First-principles data

sX-LDA predicts that Sr2Ba2P2O (100) (space group I4/mmm) (9.6 Å slab) has a calculated smallest valence-to-conduction band gap at the same k-point of 0.837 eV.
r²SCAN+D3(BJ) predicts that the (010) surface of InAl3P2As2 (space group Cm) (10.0 Å film) has a calculated smallest valence-to-conduction band gap at the same k-point of 1.596 eV.